## Ba6Au3Sb2As in Immm
DFT-r2SCAN results
Debye characteristic temperature from elastic data: 170.9 K

## AlN in R3m, C_N (site 2 of 5), on 1 of 35 sublattice sites
DFT-r2SCAN results
energy of substitution: 5.00 eV

## FeB4 in P63/mmc, Ga substituting for B (7-fold site), 1 in 32
DFT-HSE06 results
remark: doubtful
net spin magnetisation per cell: 16.32 Bohr magnetons
largest local magnetic moment (spin contribution): 2.553 Bohr magnetons

## Co2AuSi4 in R-3m
DFT-PBEsol results
electronic density of states near the Fermi level (within about 0.4 eV): 0.396 states/eV per atom

## In3GaAl2P6 in Pm, neutral V_P (site 5 of 6), 24-atom supercell
LAK results
remark: doubtful
net spin magnetisation per cell: 1 Bohr magnetons

## YbCu2Si2, (100)-oriented film, thickness of about 8 Å, with substitution of the outermost Cu by Pt
DFT-r2SCAN results
vacuum work function: 4.36 eV

## MnCuGa (10-10) in P-62m, thickness t = 20.1 Å
DFT-r2SCAN results
electronic density of states near the Fermi level (within about 0.2 eV): 0.463 states/eV per atom
spin polarization P close to the Fermi level: -33.46 %
largest local magnetic moment (spin contribution): 4.092 Bohr magnetons

## SrNi2P2 (100) in I4/mmm, thickness t = 15.6 Å
DFT-PBEsol results
surface energy γ: 1.12 J m⁻²

## beta-InSe in P63/mmc, neutral Li interstitial, 32-atom cell, Se-rich
rev-vdW-DF2 results
remark: doubtful
formation enthalpy: -0.90 eV

## VHfNbC3 in P3m1
DFT-r2SCAN results
electronic density of states near the Fermi level (within about 0.4 eV): 0.316 states/eV per atom

## Co2Ge3O8 in C2/m, Sb substituting for Ge (site 2 of 2), 1 in 6
DFT-PBEsol results
net spin magnetisation per cell: 11.03 Bohr magnetons
largest local magnetic moment (spin contribution): 2.365 Bohr magnetons

## ZnAl2O4 spinel in Fd-3m, Br substituting for O, 1 in 16
DFT-r2SCAN results
remark: doubtful
energy of substitution: 8.03 eV

## MnFe8 in I4/mmm
DFT-HSE06 results
remark: doubtful: it includes the strain energy of another functional's geometry
enthalpy of formation: 0.27 eV per atom

## SrCaAgBi in F-43m, neutral Bi-on-Ca antisite, 32-atom cell
DFT-PBEsol results
remark: doubtful: the moment doesn't fit the electron count, so bands are partly filled on this k-mesh
net spin magnetisation per cell: 0.623 Bohr magnetons
largest local magnetic moment (spin contribution): 0.121 Bohr magnetons

## Hf2MoO6 in C2/m
DFT-r2SCAN results
largest local magnetic moment (spin contribution): 1.762 Bohr magnetons

## NaAu3ZrTe4 in P-43m, neutral V_Na, 36-atom supercell
DFT-HSE06 results
computed width of the largest electronic gap close to EF: 1.348 eV
computed HOMO-LUMO energy gap ΔEHL: 0.000 eV